{"compound": "TMS-functionalized α-cristobalite SiO₂(101) with 2.4 O-TMS and 2.4 OH per nm²", "system": "S atom (in COS; bonded to C) of reacted COS (turned into C2H3OS (with CH3 from the slab, on Si)), θ = 0.61 nm⁻²", "method": "HSE06 ΔSCF on r²SCAN+rVV10 geometries", "remark": "its lab check passed, but had no case like this; one of several forms of this termination; other products may be lower", "S 2p3/2 core ionization energy (relative to the vacuum level of the surface with no adsorbate, calibrated using one experimental peak) [eV]": 167.17}